DFT results

triclinic Ni9Nb3Ti2Zr (P1) / BEEF-vdW (remark: doubtful: it includes the strain energy of another functional's geometry) / energy of mixing from Ti2Nb4Ni9 and Zr4Ti2Ni9 in the Cm structure: 4.464 meV/atom
(110)-oriented tetragonal Rh4Mo surface (I4/m), 4.3 Å thick / DFT (PBEsol) / density of states within about 0.2 eV of the Fermi level: 1.961 states/eV per atom